r2SCAN shifted to the HSE06 gap gives Bi4TaO8Cl (space group P4/mmm) a computed onset–gap separation (E_onset − E_gap) of 0.42 eV, a threshold energy for direct absorption of 10 per micrometer of 4.34 eV, a direct contribution to the absorption coefficient at 589 nm of 0.00 per μm and a limiting efficiency of a 0.5-micrometre-thick solar cell based on the direct absorption spectrum of 4.1 %. r2SCAN+rVV10 shifted to the HSE06 gap predicts that Rb2NbBr2Cl4 (space group I4/mmm) has a computed onset–gap separation (E_onset − E_gap) of 0.44 eV, a threshold energy for direct absorption of 10 per micrometer of 1.73 eV, a direct contribution to the absorption coefficient at 589 nm of 0.14 per μm and a limiting efficiency of a 0.5-micrometre-thick solar cell based on the direct absorption spectrum of 8.5 %. r2SCAN shifted to the HSE06 gap gives BaCo2P2 (space group P3_221) a computed onset–gap separation (E_onset − E_gap) of 0.11 eV, a threshold energy for direct absorption of 10 per micrometer of 0.72 eV, a direct contribution to the absorption coefficient at 589 nm of 85 per μm and a limiting efficiency of a 0.5-micrometre-thick solar cell based on the direct absorption spectrum of 18.6 %. r2SCAN shifted to the HSE06 gap predicts that CaFeAsF (space group P4/nmm) has a computed onset–gap separation (E_onset − E_gap) of 0.00 eV, a threshold energy for direct absorption of 10 per micrometer of 1.63 eV, a direct contribution to the absorption coefficient at 589 nm of 5.5 per μm and a limiting efficiency of a 0.5-micrometre-thick solar cell based on the direct absorption spectrum of 32.3 %. r2SCAN shifted to the HSE06 gap with spin–orbit coupling gives ordered BeTe0.6Se0.4 (space group I-4m2) a computed onset–gap separation (E_onset − E_gap) of 1.38 eV, a threshold energy for direct absorption of 10 per micrometer of 4.52 eV, a direct contribution to the absorption coefficient at 589 nm of 0.00 per μm and a limiting efficiency of a 0.5-micrometre-thick solar cell based on the direct absorption spectrum of 1.3 %. r2SCAN+rVV10 shifted to the HSE06 gap predicts that PbPdPaSe3 (space group P2_1/m) has a computed onset–gap separation (E_onset − E_gap) of 0.19 eV, a threshold energy for direct absorption of 10 per micrometer of 1.79 eV, a direct contribution to the absorption coefficient at 589 nm of 7.5 per μm and a limiting efficiency of a 0.5-micrometre-thick solar cell based on the direct absorption spectrum of 25.4 %. r2SCAN+rVV10 shifted to the HSE06 gap gives Tl2HgGeSe4 (space group I-42m) a computed onset–gap separation (E_onset − E_gap) of 0.52 eV, a threshold energy for direct absorption of 10 per micrometer of 2.11 eV, a direct contribution to the absorption coefficient at 589 nm of 10 per μm and a limiting efficiency of a 0.5-micrometre-thick solar cell based on the direct absorption spectrum of 18.2 %. r2SCAN+rVV10 shifted to the HSE06 gap gives SrSn2GeBr8 (space group P2/m) a computed onset–gap separation (E_onset − E_gap) of 0.48 eV, a threshold energy for direct absorption of 10 per micrometer of 3.03 eV, a direct contribution to the absorption coefficient at 589 nm of 0.00 per μm and a limiting efficiency of a 0.5-micrometre-thick solar cell based on the direct absorption spectrum of 4.2 %. r2SCAN+rVV10 shifted to the HSE06 gap gives Ca2PCl (space group C2/c) a computed onset–gap separation (E_onset − E_gap) of 0.22 eV, a threshold energy for direct absorption of 10 per micrometer of 2.78 eV, a direct contribution to the absorption coefficient at 589 nm of 0.00 per μm and a limiting efficiency of a 0.5-micrometre-thick solar cell based on the direct absorption spectrum of 12.7 %. r2SCAN+rVV10 shifted to the HSE06 gap gives C8H6N2O2 (space group P-1) a computed onset–gap separation (E_onset − E_gap) of 0.05 eV, a threshold energy for direct absorption of 10 per micrometer of 2.93 eV, a direct contribution to the absorption coefficient at 589 nm of 0.00 per μm and a limiting efficiency of a 0.5-micrometre-thick solar cell based on the direct absorption spectrum of 6.3 %. r2SCAN shifted to the HSE06 gap with spin–orbit coupling predicts that HgGaAlTe4 (space group I-4) has a computed onset–gap separation (E_onset − E_gap) of 0.13 eV, a threshold energy for direct absorption of 10 per micrometer of 2.41 eV, a direct contribution to the absorption coefficient at 589 nm of 2.4 per μm and a limiting efficiency of a 0.5-micrometre-thick solar cell based on the direct absorption spectrum of 25.4 %. r2SCAN shifted to the HSE06 gap predicts that La2ScCrSe6 (space group P2_1/c) has a computed onset–gap separation (E_onset − E_gap) of 0.21 eV, a threshold energy for direct absorption of 10 per micrometer of 2.17 eV, a direct contribution to the absorption coefficient at 589 nm of 9.5 per μm and a limiting efficiency of a 0.5-micrometre-thick solar cell based on the direct absorption spectrum of 27.6 %.